DFT results

DFT (PBEsol) run on strontium mercury fluoride (Sr2HgF6) (space group Immm) finished: static dielectric constant κ = 9.0
DFT (r2SCAN) run on BaRh2Cu3 intermetallic (space group P6/mmm) finished: formation energy from the elements = 0.00 eV/atom
GW (G0W0@HSE06) run on copper indium aluminum oxide (Cu2InAlO4) (space group C2/m) finished: calculated smallest valence-to-conduction band gap at the same k-point = 3.145 eV
DFT (PBEsol) run on TaIr7 (space group Fm-3m) finished: volume per atom = 14.4 Å3/atom
DFT (r2SCAN) run on ScMoFe4 intermetallic (space group F-43m) (remark: doubtful) finished: near-Fermi-level density of states (DOS, window half-width ≈ 0.2 eV) = 1.093 states/eV per atom, spin polarization near the Fermi level = 43.96 %, largest local magnetic moment (spin contribution) = 2.536 Bohr magnetons
PET-OMAD-S (machine-learned potential) run on Cs2Na2Cd2Te3Se (space group C2) finished: volume per atom = 33.7 Å3/atom
HSEsol run on zirconium molybdenum platinum silicide (Zr3MoPt2Si3) (space group Amm2) finished: near-Fermi-level density of states (DOS, window half-width ≈ 0.2 eV) = 0.113 states/eV per atom
DFT (r2SCAN) run on Cd3Zn2S4Te (space group R3m) finished: volume per atom = 24.8 Å3/atom
MS-PBEl run on KTiF2BrCl (space group I4/mmm) finished: calculated energy gap = 0.00 eV
DFT-LDA run on strontium indium phosphide (SrIn2P2) (space group P6_3/mmc) finished: calculated smallest valence-to-conduction band gap at the same k-point = 0.323 eV
DFT (PBEsol) run on CrCu3Te3Se (space group R3m) finished: formation energy from the elements = -0.10 eV/atom
DFT (r2SCAN) run on titanium oxide (Ti2O) (space group Pnnm) finished: calculated energy gap = 0.00 eV